1. SiHCl₃ adsorbed on Si-terminated CoSi₂(111) precovered with 0.7 iPr-dad per nm², 1.49 nm² cell, iPr-dad: 1,4-diisopropyl-1,4-diazabutadiene: rev-vdW-DF2 max. Cl-Si bond length (adsorbate) 2.06 angstrom, silicon–hydrogen bond length in the adsorbate 1.48 angstrom
2. Ir (Fm3̄m), (111) cleavage through a layer of substitutional Ti on Ir sites, 3.91 Ti per nm² or 1 per 4 primitive cells of the plane, neutral cell, cut between atomic planes 2.22 Å apart: r2SCAN (remark: not checked against measurements) rigid ΔW_sep per Ti atom (doped minus pure crystal) 0.54 eV, maximum traction under rigid separation 43.0 GPa, relative shift of the maximum traction from the pure-crystal value 1.3 %
3. reaction Cu(hfac)2* + H* → Cu(hfac)* + Hhfac* on Al/Cu-terminated η2-CuAl(001) (axes b < c < a), Hhfac: hexafluoroacetylacetone (enol), hfac: hexafluoroacetylacetonate: rev-vdW-DF2 (remark: this method puts whole depositions too far uphill) energy of reaction with all species adsorbed separately -1.18 eV
4. wet-etch step in which aqueous F⁻ together with NH₄⁺ breaks the Si-Ge bond of Si(OH)₃-GeH₃ (cluster model for SiGe), 3 further explicit waters, etchant at 1 mol/L, its parts already together, associative path: ωB97M-V/C-PCM//B3LYP-D4 (remark: this method missed its lab check; the change with temperature is unreliable; ωB97M-V's barriers for Ge and SiGe are far above those from measured etch rates) lg(k/s⁻¹) per bond from Eyring theory at 80 °C and c(preassociated etchant) = 1 mol/L 6.2